K2NiF4-type rubidium tetrafluoromanganate(II) by HSE06 => volume 18.1 Å³ per atom
HfTi3C2N2 (P4/mmm) by PBEsol => volume 10.2 Å³ per atom
KNaSbH (#156) by vdW-DF2 (remark: without LO-TO splitting) => highest zone-center phonon frequency 1554 cm⁻¹
LiK2AlCl6 (#225) by HSE06 => volume 23.5 Å³ per atom
Rh3Ir (Pm-3m) by GAM => lowest optical phonon at the zone centre (negative if imaginary) 170.0 cm⁻¹
KNaZr2O6 (Cm) by LDA => formation energy -2.92 eV per atom
Mg6Ga2N (#225) by rev-vdW-DF2 => volume 17.7 Å³ per atom
γ-TaNO, ε_[001] = -3%, uniaxial by PBEsol => energy relative to the unstrained cell 10.57 meV/atom, uniaxial stress, positive in tension -8.123 GPa
ordered Mg0.6Zn0.4Te (#119), under uniaxial strain of +2.25% in the [001] direction, other dimensions fixed by r2SCAN => lowest optical phonon at the zone centre (negative if imaginary) 35.52 cm⁻¹, mean electronic relative permittivity 5.977, long-wavelength refractive index (mean over directions) 2.445, birefringence (extraordinary less ordinary index) -0.025
Pb3SnSe2Te2 (#160) by GW (G0W0@r2SCAN) => calculated smallest direct gap 0.568 eV
SrAg2PbCl6 (#148), ε_[1-100] = +0.75%, uniaxial by HSE06 => volume 30.1 Å³ per atom
ordered Si0.5Ge0.5 (#186) by HSE06 => volume 21.4 Å³ per atom